DFT results

As1 Ga1, defect pair of a Ga-on-As antisite defect and a N-on-As substitution (Ga_As–N_As), charge 0, spin 1, about Cs symmetry, nucleus: As with 4 Ga at 2.45 to 2.47 Å, 4.02 Å from the atom with the most spin, mean of 2 alike, the higher in isotropic coupling's size of 2 such
functional: HSE
remark: the ground state is unsure; the isotropic part lacks core polarization; in a test radical the isotropic part was over 25% off the all-electron value
isotropic ⁷⁵As hyperfine coupling a: 23.5 MHz
axial ⁷⁵As hyperfine coupling b (A∥ = a + 2b): 9.08 MHz

Si, defect pair of an As substitutional and a S substitutional (As_Si–S_Si), charge 0, spin 1/2, about Cs symmetry, nucleus: As with 3 Si at 2.37 Å, part of the defect, 4.01 Å from the atom with the most spin
functional: DD-PBE0 on HSE06 geometries
remark: the cell is far too small for this state; rough, as it's sensitive to the k-mesh; the isotropic part lacks core polarization
isotropic ⁷⁵As hyperfine coupling a: 115 MHz
axial ⁷⁵As hyperfine coupling b (A∥ = a + 2b): 0.42 MHz

Ga1 N1, defect pair of an As-on-N substitution and a Fe-on-Ga substitution (As_N–Fe_Ga), charge -1, spin 2, about C1 symmetry, nucleus: As with 3 Ga at 2.26 Å and 1 Fe at 2.31 Å, part of the defect, 2.31 Å from the atom with the most spin
functional: DD-PBE0 on HSE06 geometries
remark: the isotropic part lacks core polarization
isotropic ⁷⁵As hyperfine coupling a: 75.6 MHz
axial ⁷⁵As hyperfine coupling b (A∥ = a + 2b): 2.91 MHz